Task: estimate the B2GP-PLYP-D3(BJ)//ωB97X-D3(BJ) result for gaseous InMe3(PMe3) (name: trimethyl(trimethylphosphine)indium) (remark: not checked against measurements; the ion is at best metastable).
Answer: anion vertical detachment energy (the anion is in loosely held pieces) 1.10 eV

Task: estimate the PBEsol on r2SCAN+rVV10 geometries result for an unsupported (011̄2) slab of corundum-type α-Ga₂O₃ (space group R3̄c) containing 10 cation layers (indexed on a 5.0 × 5.0 × 13.4 Å cell, bare) (remark: not checked against measurements).
Answer: surface energy (mean of both faces) 1.39 J/m2, energy relative to the bulk β (C2/m) phase 255.9 meV per cation, energy of the crystal that it was cut from relative to the bulk β (C2/m) phase 24.7 meV per cation and magnitude of the difference between its faces' vacuum levels 0.00 eV

Q: What does ωB97X-D3(BJ) give for the bimolecular gas-phase exchange MoF₆ + AlH₃ → MoHF₅ + AlH₂F?
A: The transition-state entropy at 298 K and 1 bar (relative to the separated reactants, singlet path, step 1 of 2) is -123.1 J/(mol K) and the zero-point contribution to the transition-state enthalpy (relative to the separated reactants, singlet path, step 1 of 2) is 8.1 kJ/mol.

Task: estimate the PBE0-D3(BJ)//ωB97X-D3(BJ) result for gaseous YMeCl2 (name: dichloro(methyl)yttrium) (remark: not checked against measurements).
Answer: vertical ionization energy 9.39 eV, adiabatic ionization energy 8.50 eV, vertical electron affinity 1.14 eV, adiabatic electron affinity 1.26 eV and anion vertical detachment energy 1.40 eV

Task: estimate the HSE06 ΔSCF on r2SCAN+rVV10 geometries result for a C atom (bonded to H, 2 C and Zr; one of 5 alike) of gaseous (cyclopentadienyl)tris(dimethylamido)zirconium (ZrCp(NMe2)3) (isolated molecule) (remark: its lab check passed, but lacked some of these elements).
Answer: core-level C 1s binding energy (from the vacuum level, calibrated to one measured line) 289.95 eV and core-level C 1s binding-energy shift (relative to C bonded to 4 H in gaseous CH4) -0.89 eV

Task: estimate the r2SCAN+rVV10//rev-vdW-DF2 result for CH₂C(CH₂)NC(CH₃)NCCH₂* decomposition to CH₃C(N)NC(CH₂)CH₂* + CH₂C* on an Ni-terminated δ-Ni₂Si(100) slab with axes labelled so that b < a < c (remark: the same calculation in rev-vdW-DF2 missed its lab check).
Answer: activation barrier from the adsorbed reactant 1.36 eV

Q: What does PBE0-D3(BJ)//ωB97X-D3(BJ) give for the gas-phase dissociative electron attachment e⁻ + SnMe2(vinyl) → SnMe(vinyl)⁻ + CH3 (remark: not checked against measurements)?
A: The thermochemical threshold energy at 0 K is 0.68 eV.

Q: What does r2SCAN ΔSCF on r2SCAN+rVV10 geometries give for a Si atom (in SiH; bonded to H, and to 3 Ru of the surface) of reacted SiH4 (split into SiH (on Ru) and 3 × H (on Ru)) on bare (0001)-oriented ruthenium surface (coverage 0.99 per nm²) (remark: its lab check passed, but had no case like this; other products may be lower)?
A: The core-level Si 2p3/2 binding energy (from the Fermi level, calibrated to one measured line) is 99.18 eV.

Task: estimate the r²SCAN result for an O atom (bonded to 1 In and 3 Zn; 2.92 Å from the defect) at an O vacancy holding one H (charge +1; as H on metal; the missing O was bonded to 2 In and 2 Zn; nearest metals In at 2.1 Å, Zn at 2.2 Å, Zn at 2.6 Å, In at 2.6 Å and Zn at 3.3 Å) in a-In-Zn-O (cation ratio In:Zn = 2:1) (remark: not checked against measurements; a learned potential made the glass; without the cell's charged background, about 0.2 eV higher per unit of positive charge; with the core hole its sign may differ).
Answer: initial-state O 1s binding-energy shift (relative to its element's mean in the defect-free film) 0.01 eV and initial-state O 1s binding-energy shift (relative to the same atom without the defect) -0.16 eV

Task: estimate the r2SCAN on r2SCAN+rVV10 geometries result for a Cl atom (bonded to Si of the surface) of reacted ClF3 (split into Cl (on Si) and 3 × F (on Si)) on Si(100)-p(2×2) (clean, buckled dimers) (coverage 0.85 per nm²) (remark: other products may be lower).
Answer: Bader charge of Cl (ground state) -0.74 e, Bader charge of Cl (with the core hole, counting its charge) -0.01 e and adsorbate's gain of Bader electrons with the core hole (which overstates the charge transfer) 0.25

Q: What does r2SCAN+rVV10 give for a free-standing (112) film of 8 cation layers cut from tetragonal (P42/nmc) ZrO2 (indexed on a 3.6 × 3.6 × 5.2 Å cell, with 4 H2O taken up on each face per 37 Å² cell) (remark: this method missed its lab check; it may have no barrier to the lower form; only metastable)?
A: The surface energy (mean of both faces, relative to the crystal and free H2O at 0 K) is -0.62 J/m2 and the energy change from the bare film (per H2O taken up, negative if favorable) is -1.480 eV.

Q: What does transition-state theory on ωB97M(2)//PBE0-D3(BJ) give for the gas-phase reaction SiMe3Cl + NH3 → SiMe2Cl(NH2) + CH4 (remark: not checked against measurements; the barrier from the reactants' complex may be much higher)?
A: The log10 of the rate per molecule in s⁻¹ under 100 Pa of the co-reactant (200 °C) is -23.5, the log10 of the rate per molecule in s⁻¹ under 100 Pa of the co-reactant (300 °C) is -18.9 and the log10 of the rate per molecule in s⁻¹ under 100 Pa of the co-reactant (400 °C) is -15.7.

Task: estimate the r2SCAN on r2SCAN+rVV10 geometries result for the reaction Ta-O + HF → Ta-F + H-O of one molecule with one Ta-O bond in amorphous Ta2O5 (lowest found in a search over such bonds) (remark: the same calculation in r2SCAN+rVV10 missed its lab check on reaction energies; a learned potential made the glass; the search is unsure in glasses with a metal; the attacked bond doesn't fully break).
Answer: reaction energy (from the free gas and the empty glass, negative if favourable) -1.20 eV

Q: What does HSE06 on r2SCAN+rVV10 geometries give for a slab model of the orthorhombic Pca21 HfO₂ (101) surface (free-standing, 3 cation layers) (polar axis c, bare, faces named by its polarization as cut) (remark: not checked against measurements; the film left that phase as it relaxed, and what it became depends on the search; the k-mesh can miss a band edge)?
A: The ionisation energy (polarization's positive face) is 7.86 eV, the ionisation energy (polarization's negative face) is 7.85 eV, the electron affinity (polarization's positive face) is 2.89 eV, the electron affinity (polarization's negative face) is 2.88 eV and the computed band gap (counting any surface states) is 4.97 eV.

Task: estimate the a collision-limit estimate on ωB97M-V//PBE0-D3(BJ) result for the gas-phase reaction GaCl3(NH2Me) → GaCl3 + MeNH2 (remark: not checked against measurements).
Answer: log10 of an upper bound on the high-pressure rate constant in s⁻¹ (200 °C) 1.9, log10 of an upper bound on the high-pressure rate constant in s⁻¹ (300 °C) 4.7 and log10 of an upper bound on the high-pressure rate constant in s⁻¹ (400 °C) 6.7

Q: What does r2SCAN + Boltzmann transport give for fcc Cu(111) roughened by a compact island of about half a monolayer of its own atoms (89 Å² surface cell) (remark: this method missed its lab check)?
A: The diffuseness 1 - p of electron scattering (share of drift momentum lost, 0 if specular) is 0.557 and the added resistivity times thickness per surface of a thick film is 6.50 μΩ cm nm.

Task: estimate the PBEsol result for Rh on Cu(100) in pseudomorphic registry (remark: the same calculation in r2SCAN+rVV10 missed its lab check on wetting; a stack has a lower form in a 2×2 cell).
Answer: energy per atom to add monolayer 1 from the unstrained bulk metal (negative if it wets) 0.54 eV, energy per atom to add monolayer 2 from the unstrained bulk metal 0.21 eV, change in surface energy from the first monolayer, against the bulk metal 1.36 J/m², binding energy per atom of the first monolayer against free atoms (positive if bound) 6.14 eV and energy per atom to bury the first monolayer under the substrate's top layer -0.18 eV

Q: What does transition-state theory on r2SCAN+rVV10 give for the reaction PH3(g) → PH2* + H* (dissociative adsorption) at neighbouring atoms of two dimers in one row (bare Ge and bare Ge) on clean Ge(001)-(2×1) (2.56 nm² cell) (remark: this method missed its lab check on barriers)?
A: The log10 of the rate of crossing the barrier in s⁻¹ (from the gas at 1 Torr, per free site, 500 °C) is 4.7, the log10 of the rate constant of crossing the barrier in s⁻¹ (from the adsorbed state, 300 °C) is 7.5, the log10 of the rate constant of crossing the barrier in s⁻¹ (from the adsorbed state, 400 °C) is 8.2 and the log10 of the rate constant of crossing the barrier in s⁻¹ (from the adsorbed state, 500 °C) is 8.7.

Task: estimate the r2SCAN+rVV10//rev-vdW-DF2 result for the fragmentation of adsorbed CCHCHCHCHC into CHCHCHC and CHC adspecies on Si-terminated Mo₃Si(110) (remark: the same calculation in rev-vdW-DF2 missed its lab check).
Answer: activation barrier from the adsorbed reactant 1.51 eV

Task: estimate the harmonic transition-state theory on optB88-vdW//rev-vdW-DF2 result for the decomposition SiHF₃* → SiHF₂* + F* over Si-terminated IrSi(011), indexed with b < a < c (remark: the same calculation in rev-vdW-DF2 missed its lab check on barriers; the path may rise further; only an estimate, as no saddle converged; further bonds break past the saddle).
Answer: log10 of the forward rate constant in s⁻¹ (200 °C) 10.3, log10 of the forward rate constant in s⁻¹ (300 °C) 10.6, log10 of the forward rate constant in s⁻¹ (400 °C) 10.7, log10 of the backward rate constant in s⁻¹ (300 °C, per site at unit coverages) 0.5 and log10 of the reaction probability per collision from the gas (300 °C) -2.1

Q: What does ωB97M-V without VV10//ωB97X-D3(BJ) give for gaseous Si(CH2Ph)F3 (name: (benzyl)trifluorosilane)?
A: The dipole moment is 2.29 D.

Q: What does RPBE give for an O interstitial defect in B1 TiC (in the lowest form on its migration path) (remark: not checked against measurements)?
A: The relaxation volume is 8.2 Å³.

Task: estimate the r²SCAN result for Re at an Ta site in a-TaN (mean over sites) (remark: a learned potential made the glass).
Answer: Bader charge of Re 0.90 e, Bader volume of Re 14.5 Å³, magnetic moment of Re 0.0 μB and distance from Re to its nearest atom 2.06 Å

Task: estimate the PBEsol ΔSCF on r2SCAN+rVV10 geometries result for a C atom (bonded to 3 H and C; 2.3 Å above the adsorbate-free surface's top heavy atom) of intact adsorbed InEt3 on α-cristobalite SiO₂ (101) with silanol number α_OH = 4.9 nm⁻² (single silanols) (coverage 0.61 per nm²) (remark: not checked against measurements).
Answer: core-level C 1s binding-energy shift (relative to C bonded to 3 H and C in gaseous InEt3) -0.31 eV